[RPBE] Fe2PtPd in P4/mmm, spins ferromagnetic: net magnetic moment μ = 1.68 Bohr magnetons per atom
[TPSS] AlInNSb in P4̄m2, tetragonal (remark: doubtful): ΔHf = 0.01 eV per atom